First-principles data

Within GFN1-xTB (tight binding), Ti4VCN4 (R3m) is found to have an elastic constant C44 of 108.7 GPa, a Poisson's ratio (Hill average) of 0.303, a longitudinal speed of sound in a polycrystal of 8.080 km/s, a transverse speed of sound in a polycrystal of 4.298 km/s and an elastic Debye temperature of 692.9 K.

Within PET-OMAD-S (machine-learned potential), WSO6 (P4/mmm, #123) is found to have an elastic constant C44 of 86.71 GPa.

Within PET-OMat-S (machine-learned potential), HfTi2W3N6 (P3m1, #156) is found to have an elastic constant C44 of 207.3 GPa, a Poisson's ratio (Hill average) of 0.250, a longitudinal speed of sound in a polycrystal of 6.762 km/s, a transverse speed of sound in a polycrystal of 3.903 km/s and an elastic Debye temperature of 592.3 K.

Ge7Si5 (P3m1) was studied in SevenNet-l3i5 (machine-learned potential), where its elastic constant C44 equals 29.53 GPa.